With r2SCAN+rVV10, we obtain for monoclinic BeTe2Zn in Cm a K/G of 1.73, a vl of 4.28 km/s, a shear-wave speed cs of 2.44 km/s, an average speed of sound of 2.72 km/s, a characteristic Debye temperature Θ of 276 K and a κ_min of 0.59 W m-1 K-1.

With r2SCAN+U+rVV10, we obtain for orthorhombic O9Re2V in Cmc21 a main component Vzz of the EFG tensor at V of 0.77 ×10²¹ V/m², an EFG asymmetry (V) of 0.65, a V quadrupolar coupling magnitude of 0.974 MHz and a highest NQR transition frequency for V of 0.200 MHz.

With DFT-r2SCAN, we obtain for tetragonal Ag3MgPd12 in P4/mmm a mean Bader effective charge QB of Mg of 1.62 e, a mean Bader effective charge QB of Pd of -0.18 e and a mean Bader effective charge QB of Ag of 0.16 e.

With r2SCAN+U+rVV10, we obtain for rhombohedral Br6CdMnNa2 in R3 an asymptotic Curie temperature of -16 K.